Simulation summary

DFT-PBEsol run on Mn₂Fe₂Co (100) (#12), 5.7 Å film finished: workfunction = 4.17 eV
DFT-PBE run on marcasite-type CoTe₂ (001), 7.8 Å film finished: workfunction = 4.62 eV